Simulation summary

[MGGAC] Cd₂NiCo₂CuFe₂ (P-4m2): magnetic moment per atom = 1.23 μ_B/atom
[BEEF-vdW] Ni2Al3 (I4/mmm): E_f = -0.52 eV per atom; vs experimental value: Ni2Al3 (P-3m1): formation enthalpy = -67.5 kcal/mol (298 K)
[DFT (r2SCAN)] GaYSi₂ (P4/mmm): E_f = -0.28 eV per atom
[DFT (PBEsol)] ordered Zr₀.₅Ti₀.₅NiPd (Cmm2), 2/2 superlattice: E_f = -0.49 eV per atom